DFT results

LAK + Landauer transport run on Σ9 (221) symmetric tilt grain boundary about the [1-10] axis in CsCl-type NiAl with Cu in place of Al, 4.06 solutes per nm² of boundary (remark: the same calculation in r2SCAN missed its lab check on pure metals' clean boundaries; a lower structure may exist; may not be converged) finished: ΔRA relative to the clean boundary = -0.010 fΩ m², specific resistance = 1.17 fΩ m², mean electron reflectance = 55.2 %, G/A (Landauer) = 0.4732 ×10¹⁵ S/m²
optB88-vdW//rev-vdW-DF2 run on Pt(acac)2 adsorbed on Si-terminated PtSi(011) (axes b < a < c), acac: acetylacetonate (remark: the same calculation in rev-vdW-DF2 missed its lab check) finished: adsorption energy ΔE_ads (exothermic negative) = -2.31 eV, ΔE_form (ref. Pt(s), CH₄(g), H₂O(g), H₂(g)) = 9.60 eV